Computed values

Task: estimate the HSE06 result for tetragonal (P42/nmc) Hf0.5Zr0.5O2 co-doped with 6.25 at.% Ge and 6.25 at.% Ce (cation basis) (fully relaxed, single Hf14Zr14Ge2Ce2O64 SQS) (remark: not checked against measurements).
Answer: shortest axis of the pseudocubic unit cell 5.086 Å, intermediate pseudo-cubic cell parameter 5.121 Å and longest edge of the pseudocubic cell 5.124 Å

Task: estimate the r2SCAN+rVV10 result for Al,Cl-codoped t-Hf0.5Zr0.5O2 (P42/nmc) with 6.25% Al on the cation sublattice and 3.12% Cl on the anion sublattice (fully relaxed, single Hf15Zr15Al2O62Cl2 SQS) (remark: not checked against measurements).
Answer: shortest axis of the pseudocubic unit cell 5.087 Å, intermediate pseudo-cubic cell parameter 5.091 Å and longest edge of the pseudocubic cell 5.244 Å

Q: What does PBEsol give for ZrO2, antipolar o-phase (Pbca), Mg on 3.12% of cation sites, 1.56% of O sites vacant for charge compensation and another 3.12% of O sites vacant without compensation (fully relaxed, single Zr31MgO61 SQS) (remark: not checked against measurements)?
A: The shortest axis of the pseudocubic unit cell is 5.019 Å, the intermediate pseudo-cubic cell parameter is 5.062 Å and the longest edge of the pseudocubic cell is 5.235 Å.

Q: What does PBEsol give for Ga-substituted Pbca ZrO2 (antipolar orthorhombic), Ga/(all cations) = 12.5%, compensating O vacancy site fraction = 3.12% (polar-phase (001) in-plane lattice, ε∥ = 0%, this phase in its lowest-energy epitaxial orientation, single quasirandom Zr28Ga4O62 supercell) (remark: not checked against measurements)?
A: The shortest axis of the pseudocubic unit cell is 5.032 Å, the intermediate pseudo-cubic cell parameter is 5.036 Å and the longest edge of the pseudocubic cell is 5.249 Å.

Task: estimate the PBEsol result for antipolar orthorhombic (Pbca) HfO2 with Ba on 6.25% of the cation sites and compensating vacancies on 3.12% of the O sites (clamped to the polar phase's (001) plane at 0% biaxial strain, in its own lowest orientation, one quasi-random Hf30Ba2O62 cell) (remark: not checked against measurements).
Answer: shortest axis of the pseudocubic unit cell 5.016 Å, intermediate pseudo-cubic cell parameter 5.100 Å and longest edge of the pseudocubic cell 5.273 Å

Task: estimate the LDA result for antipolar ZrO2 (orthorhombic, Pbca, No. 61) with cation-site occupancies of 6.25% Al and 3.12% Si and a compensating O-site vacancy fraction of 1.56% (fully relaxed, single Zr29Al2SiO63 SQS) (remark: not checked against measurements).
Answer: shortest axis of the pseudocubic unit cell 4.982 Å, intermediate pseudo-cubic cell parameter 5.017 Å and longest edge of the pseudocubic cell 5.150 Å

Task: estimate the PBEsol result for beryllium-doped HfO2 in the polar Pca2_1 phase, Be on 3.12% of cation sites with compensating V_O on 1.56% of O sites (polar-phase (111) in-plane lattice, ε∥ = 0%, this phase in its lowest-energy epitaxial orientation, single quasirandom Hf31BeO63 supercell) (remark: not checked against measurements).
Answer: shortest axis of the pseudocubic unit cell 5.023 Å, intermediate pseudo-cubic cell parameter 5.030 Å and longest edge of the pseudocubic cell 5.236 Å

Q: What does LDA give for lanthanum-doped HfO2 in the polar Pca2_1 phase, La on 6.25% of cation sites with compensating V_O on 1.56% of O sites (polar-phase (111) in-plane lattice, ε∥ = +1%, this phase in its lowest-energy epitaxial orientation, single quasirandom Hf30La2O63 supercell) (remark: not checked against measurements)?
A: The shortest axis of the pseudocubic unit cell is 5.024 Å, the intermediate pseudo-cubic cell parameter is 5.062 Å and the longest edge of the pseudocubic cell is 5.229 Å.

Task: estimate the LDA result for Be-substituted Pbca ZrO2 (antipolar orthorhombic), Be/(all cations) = 3.12%, compensating O vacancy site fraction = 1.56% (polar-phase (111) in-plane lattice, ε∥ = -2%, this phase in its lowest-energy epitaxial orientation, single quasirandom Zr31BeO63 supercell) (remark: not checked against measurements).
Answer: shortest axis of the pseudocubic unit cell 4.965 Å, intermediate pseudo-cubic cell parameter 5.009 Å and longest edge of the pseudocubic cell 5.170 Å

Task: estimate the r2SCAN result for gadolinium-doped HfO2 in the polar Pca2_1 phase, Gd on 12.5% of cation sites with compensating V_O on 3.12% of O sites (polar-phase (001) in-plane lattice, ε∥ = +2%, this phase in its lowest-energy epitaxial orientation, single quasirandom Hf28Gd4O62 supercell) (remark: not checked against measurements).
Answer: shortest axis of the pseudocubic unit cell 5.028 Å, intermediate pseudo-cubic cell parameter 5.179 Å and longest edge of the pseudocubic cell 5.379 Å

Q: What does r2SCAN+rVV10 give for HfO2 in the orthorhombic Pbcn structure with 3.12% Si and 3.12% Sn substitution on the cation sublattice (fully relaxed, single Hf30SiSnO64 SQS) (remark: not checked against measurements)?
A: The shortest axis of the pseudocubic unit cell is 4.880 Å, the intermediate pseudo-cubic cell parameter is 5.174 Å and the longest edge of the pseudocubic cell is 5.679 Å.

Q: What does LDA give for Hf0.75Zr0.25O2 in the antipolar orthorhombic Pbca structure with a non-compensated O vacancy content of 6.25% (per O site) (fully relaxed, single Hf24Zr8O60 SQS) (remark: not checked against measurements)?
A: The shortest axis of the pseudocubic unit cell is 4.958 Å, the intermediate pseudo-cubic cell parameter is 4.972 Å and the longest edge of the pseudocubic cell is 5.181 Å.

Task: estimate the LDA result for Hf0.5Zr0.5O2 in the antipolar orthorhombic Pbca structure with a non-compensated O vacancy content of 1.56% (per O site) (polar-phase (111) in-plane lattice, ε∥ = +2%, this phase in its lowest-energy epitaxial orientation, single quasirandom Hf16Zr16O63 supercell) (remark: not checked against measurements).
Answer: shortest axis of the pseudocubic unit cell 5.022 Å, intermediate pseudo-cubic cell parameter 5.043 Å and longest edge of the pseudocubic cell 5.237 Å

Q: What does LDA give for monoclinic (P21/c) ZrO2 with Ba on 6.25% of the cation sites and Nb on 12.5% of the cation sites (stress-free, one quasi-random Zr26Nb4Ba2O64 cell) (remark: not checked against measurements)?
A: The shortest axis of the pseudocubic unit cell is 5.122 Å, the intermediate pseudo-cubic cell parameter is 5.202 Å and the longest edge of the pseudocubic cell is 5.239 Å.

Task: estimate the PBEsol result for the polar Pca2₁ phase of Hf0.5Zr0.5O2 doped with N on 3.12% of anion sites and compensated by vacancies on 1.56% of O sites (polar-phase (111) in-plane lattice, ε∥ = +2%, this phase in its lowest-energy epitaxial orientation, single quasirandom Hf16Zr16O61N2 supercell) (remark: not checked against measurements).
Answer: shortest axis of the pseudocubic unit cell 5.078 Å, intermediate pseudo-cubic cell parameter 5.101 Å and longest edge of the pseudocubic cell 5.293 Å

Task: estimate the LDA result for erbium-doped ZrO2 in the polar Pca2_1 phase, Er on 6.25% of cation sites with compensating V_O on 1.56% of O sites (polar-phase (001) in-plane lattice, ε∥ = +2%, this phase in its lowest-energy epitaxial orientation, single quasirandom Zr30Er2O63 supercell) (remark: not checked against measurements).
Answer: shortest axis of the pseudocubic unit cell 4.962 Å, intermediate pseudo-cubic cell parameter 5.131 Å and longest edge of the pseudocubic cell 5.324 Å

Task: estimate the PBEsol result for Be-substituted Pbca Hf0.5Zr0.5O2 (antipolar orthorhombic), Be/(all cations) = 3.12%, compensating O vacancy site fraction = 1.56% (polar-phase (001) in-plane lattice, ε∥ = 0%, this phase in its lowest-energy epitaxial orientation, single quasirandom Zr16Hf15BeO63 supercell) (remark: not checked against measurements).
Answer: shortest axis of the pseudocubic unit cell 5.010 Å, intermediate pseudo-cubic cell parameter 5.033 Å and longest edge of the pseudocubic cell 5.237 Å

Q: What does r2SCAN+rVV10 give for Tb-substituted Pbca HfO2 (antipolar orthorhombic), Tb/(all cations) = 6.25%, compensating O vacancy site fraction = 1.56% (fully relaxed, single Hf30Tb2O63 SQS) (remark: not checked against measurements)?
A: The shortest axis of the pseudocubic unit cell is 5.026 Å, the intermediate pseudo-cubic cell parameter is 5.072 Å and the longest edge of the pseudocubic cell is 5.238 Å.

Q: What does r2SCAN give for t-ZrO2 (P42/nmc) with 12.5% Al on cation sites, compensating O vacancies on 3.12% of O sites, and the dopants clustered on neighbouring sites (no external stress, supercell composition Zr28Al4O62) (remark: not checked against measurements)?
A: The shortest axis of the pseudocubic unit cell is 5.070 Å, the intermediate pseudo-cubic cell parameter is 5.071 Å and the longest edge of the pseudocubic cell is 5.210 Å.

Q: What does LDA give for polar orthorhombic (Pca21) HfO2 with N on 3.12% of the anion sites and compensating vacancies on 1.56% of the O sites (clamped to the polar phase's (111) plane at -2% biaxial strain, in its own lowest orientation, Hf32O61N2 cell) (remark: not checked against measurements)?
A: The shortest axis of the pseudocubic unit cell is 4.954 Å, the intermediate pseudo-cubic cell parameter is 4.978 Å and the longest edge of the pseudocubic cell is 5.143 Å.

Q: What does r2SCAN give for non-polar orthorhombic (Pbcn) HfO2 with C on 1.56% of the anion sites and compensating vacancies on 1.56% of the O sites (no external stress, supercell composition Hf32CO62) (remark: not checked against measurements)?
A: The shortest axis of the pseudocubic unit cell is 4.956 Å, the intermediate pseudo-cubic cell parameter is 5.191 Å and the longest edge of the pseudocubic cell is 5.670 Å.

Q: What does PBEsol give for polar orthorhombic (Pca21) ZrO2 with uncompensated vacancies on 1.56% of the O sites (clamped to the polar phase's (001) plane at 0% biaxial strain, in its own lowest orientation, Zr32O63 cell) (remark: not checked against measurements)?
A: The shortest axis of the pseudocubic unit cell is 5.051 Å, the intermediate pseudo-cubic cell parameter is 5.061 Å and the longest edge of the pseudocubic cell is 5.255 Å.

Task: estimate the HSE06 result for tetragonal (P42/nmc) Hf0.5Zr0.5O2 co-doped with 12.5 at.% Al and 6.25 at.% Mo (cation basis) (fully relaxed, single Hf13Zr13Al4Mo2O64 SQS) (remark: not checked against measurements; the tetragonal cell is distorted, and is tetragonal only on average).
Answer: shortest axis of the pseudocubic unit cell 5.025 Å, intermediate pseudo-cubic cell parameter 5.045 Å and longest edge of the pseudocubic cell 5.234 Å

Q: What does LDA give for monoclinic (P21/c) ZrO2 with Mg on 6.25% of the cation sites and Ta on 12.5% of the cation sites (stress-free, one quasi-random Zr26Ta4Mg2O64 cell) (remark: not checked against measurements)?
A: The shortest axis of the pseudocubic unit cell is 5.054 Å, the intermediate pseudo-cubic cell parameter is 5.150 Å and the longest edge of the pseudocubic cell is 5.217 Å.

Q: What does HSE06 give for Ca-Ta co-doped m-ZrO2 (P21/c), 6.25 cat% Ca and 12.5 cat% Ta (fully relaxed, single Zr26Ta4Ca2O64 SQS) (remark: not checked against measurements)?
A: The shortest axis of the pseudocubic unit cell is 5.148 Å, the intermediate pseudo-cubic cell parameter is 5.195 Å and the longest edge of the pseudocubic cell is 5.315 Å.

Q: What does r2SCAN+rVV10 give for barium-doped Hf0.5Zr0.5O2 in the polar Pca2_1 phase, Ba on 3.12% of cation sites with compensating V_O on 1.56% of O sites (polar-phase (111) in-plane lattice, ε∥ = 0%, this phase in its lowest-energy epitaxial orientation, single quasirandom Zr16Hf15BaO63 supercell) (remark: not checked against measurements)?
A: The shortest axis of the pseudocubic unit cell is 5.044 Å, the intermediate pseudo-cubic cell parameter is 5.086 Å and the longest edge of the pseudocubic cell is 5.270 Å.

Q: What does r2SCAN give for tetragonal (P42/nmc) HfO2 with Lu on 6.25% of the cation sites and compensating vacancies on 1.56% of the O sites (clamped to the polar phase's (111) plane at 0% biaxial strain, in its own lowest orientation, one quasi-random Hf30Lu2O63 cell) (remark: not checked against measurements)?
A: The shortest axis of the pseudocubic unit cell is 5.081 Å, the intermediate pseudo-cubic cell parameter is 5.087 Å and the longest edge of the pseudocubic cell is 5.191 Å.

Task: estimate the PBEsol result for monoclinic (P21/c) Hf0.5Zr0.5O2 where Al occupies 3.12% of the cation sites and H occupies 1.56% of the anion sites (fully relaxed, single Zr16Hf15AlO63H SQS) (remark: not checked against measurements).
Answer: shortest axis of the pseudocubic unit cell 5.111 Å, intermediate pseudo-cubic cell parameter 5.175 Å and longest edge of the pseudocubic cell 5.293 Å

Q: What does LDA give for Mg-substituted Pbca Hf0.5Zr0.5O2 (antipolar orthorhombic), Mg/(all cations) = 6.25%, compensating O vacancy site fraction = 3.12% (polar-phase (111) in-plane lattice, ε∥ = +2%, this phase in its lowest-energy epitaxial orientation, single quasirandom Hf15Zr15Mg2O62 supercell) (remark: not checked against measurements)?
A: The shortest axis of the pseudocubic unit cell is 5.007 Å, the intermediate pseudo-cubic cell parameter is 5.079 Å and the longest edge of the pseudocubic cell is 5.202 Å.

Q: What does HSE06 give for tetragonal (P42/nmc) ZrO2 with Ce on 12.5% of the cation sites, with the dopants filling adjacent cation planes in turn, normal to the polar phase's a axis (stress-free, Zr28Ce4O64 cell) (remark: not checked against measurements)?
A: The shortest axis of the pseudocubic unit cell is 5.114 Å, the intermediate pseudo-cubic cell parameter is 5.115 Å and the longest edge of the pseudocubic cell is 5.239 Å.

Q: What does r2SCAN give for HfO2 + 9.38 at.% Y + 9.38 at.% P (cation basis), orthorhombic Pbca, antipolar (fully relaxed, single Hf26Y3P3O64 SQS) (remark: not checked against measurements)?
A: The shortest axis of the pseudocubic unit cell is 5.069 Å, the intermediate pseudo-cubic cell parameter is 5.124 Å and the longest edge of the pseudocubic cell is 5.245 Å.

Task: estimate the PBEsol result for Si-doped antipolar orthorhombic Pbca Hf0.75Zr0.25O2 with 6.25% of the cation sites occupied by Si (fully relaxed, single Hf23Zr7Si2O64 SQS) (remark: not checked against measurements).
Answer: shortest axis of the pseudocubic unit cell 4.983 Å, intermediate pseudo-cubic cell parameter 5.048 Å and longest edge of the pseudocubic cell 5.185 Å